crystal, space group, theory, remark, result
FeCo4, "C2/m, #12", PET-OMat-S (machine-learned potential), -, VRH shear modulus G 78.40 GPa; Young's modulus (Voigt–Reuss–Hill average) 204.4 GPa; Voigt-Reuss-Hill Poisson ratio ν_VRH 0.303; longitudinal sound velocity vl (polycrystalline) 5.628 km/s; polycrystalline transverse sound velocity 2.990 km/s; Debye temperature from elastic wave velocities 446.7 K
AuCuSn2, "P-3m1, #164", PET-MAD-S 1.6 (machine-learned potential), -, VRH shear modulus G 27.61 GPa; Young's modulus (Voigt–Reuss–Hill average) 74.51 GPa; C11 111.1 GPa; C12 71.70 GPa; C13 56.22 GPa; C33 154.3 GPa
Sr2F3Cl, R3m, PET-MAD-S 1.6 (machine-learned potential), -, VRH shear modulus G 20.40 GPa; Young's modulus (Voigt–Reuss–Hill average) 53.36 GPa; C11 85.80 GPa; C12 34.69 GPa; C13 28.36 GPa; C33 66.82 GPa
CoNi3O6, "R3, #146", SevenNet-l3i5 (machine-learned potential), -, VRH shear modulus G 49.98 GPa; Young's modulus (Voigt–Reuss–Hill average) 137.4 GPa; largest normal-mode wavenumber at the simulation cell's Brillouin-zone center 525.1 cm⁻¹; energy relative to the composition-weighted average of Ni2O3 and Co2O3 in their R-3c forms -58.85 meV/atom; Voigt-Reuss-Hill Poisson ratio ν_VRH 0.375; longitudinal sound velocity vl (polycrystalline) 6.514 km/s
SnPbSi4C3Ge3, "Cm, #8", PET-OMat-S (machine-learned potential), -, VRH shear modulus G 33.64 GPa; Young's modulus (Voigt–Reuss–Hill average) 89.43 GPa; largest normal-mode wavenumber at the simulation cell's Brillouin-zone center 712.8 cm⁻¹; Voigt-Reuss-Hill Poisson ratio ν_VRH 0.329; longitudinal sound velocity vl (polycrystalline) 4.952 km/s; polycrystalline transverse sound velocity 2.498 km/s
Ag2CuSn, P21/m, PET-OMAD-S (machine-learned potential), -, VRH shear modulus G 27.50 GPa; Young's modulus (Voigt–Reuss–Hill average) 75.60 GPa; Voigt-Reuss-Hill Poisson ratio ν_VRH 0.374; longitudinal sound velocity vl (polycrystalline) 3.723 km/s; polycrystalline transverse sound velocity 1.669 km/s; Debye temperature from elastic wave velocities 219.1 K
ZrWC2, "P-6m2, #187", MACE-MPA-0 (machine-learned potential), -, VRH shear modulus G 139.7 GPa; Young's modulus (Voigt–Reuss–Hill average) 362.9 GPa; C11 496.7 GPa; C12 193.3 GPa; C13 230.9 GPa; C33 410.0 GPa
Sn2Pb2SSe2Te, Pmmm, DFT (LDA), doubtful, VRH shear modulus G 30.93 GPa; Young's modulus (Voigt–Reuss–Hill average) 78.74 GPa; Voigt-Reuss-Hill Poisson ratio ν_VRH 0.273; longitudinal sound velocity vl (polycrystalline) 3.640 km/s; polycrystalline transverse sound velocity 2.035 km/s; Debye temperature from elastic wave velocities 225.0 K
MoSi3C4, P3m1, PET-MAD-S 1.6 (machine-learned potential), -, VRH shear modulus G 125.3 GPa; Young's modulus (Voigt–Reuss–Hill average) 313.3 GPa; C11 396.0 GPa; C12 111.5 GPa; C13 104.2 GPa; C33 449.5 GPa
Ga2ScN3, "Cm, #8", MACE-MPA-0 (machine-learned potential), -, VRH shear modulus G 61.01 GPa; Young's modulus (Voigt–Reuss–Hill average) 158.3 GPa; largest normal-mode wavenumber at the simulation cell's Brillouin-zone center 645.4 cm⁻¹; Voigt-Reuss-Hill Poisson ratio ν_VRH 0.297; longitudinal sound velocity vl (polycrystalline) 6.504 km/s; polycrystalline transverse sound velocity 3.494 km/s
Sn5Si3, "P-43m, #215", DFT (LDA), -, VRH shear modulus G 38.26 GPa; Young's modulus (Voigt–Reuss–Hill average) 94.62 GPa; largest normal-mode wavenumber at the simulation cell's Brillouin-zone center 342.4 cm⁻¹; enthalpy of mixing ΔH_mix with respect to pure Fd-3m silicon and Fd-3m tin 130.0 meV/atom
Bi4Sb4S6Te5Se, Pm, PET-OMat-S+D3(BJ) (machine-learned potential), -, VRH shear modulus G 13.54 GPa; Young's modulus (Voigt–Reuss–Hill average) 35.42 GPa; largest normal-mode wavenumber at the simulation cell's Brillouin-zone center 227.0 cm⁻¹; energy relative to the composition-weighted average of Bi2Sb2S3Se3 and Bi2Sb2S3Te3 in their Cm forms 6.208 meV/atom; Voigt-Reuss-Hill Poisson ratio ν_VRH 0.308